rhombohedral Al2PAs (R3m) was studied in DFT (LDA), where its volume equals 21.3 Å³ per atom.